First-principles data

1. rutile VO2 [P42/mnm]: PW91 net spin moment 0.33 μB per atom
2. Cu2ZnCrO4 [C2221]: PBE+U net spin moment 0.25 μB per atom
3. Sc2Co2N3Cl3 [P-6m2]: HSEsol (remark: not the ground state) net spin moment 0.51 μB per atom
4. AuVO4 [C2/c]: r²SCAN net spin moment 0.00 μB per atom
5. BiVSe4 [Cm], at a pressure of 1 GPa: r2SCAN+rVV10 net spin moment 0.11 μB per atom
6. Co3RuGeSi3 [R3]: GGA-PBE net spin moment 0.12 μB per atom
7. H12CuSnN2O6 [P-1], +1.5% equibiaxial strain in (100): HSE net spin moment 0.05 μB per atom
8. NiAg [P4/mmm], same cell size and shape as NiCu: DFT-LDA net spin moment 0.00 μB per atom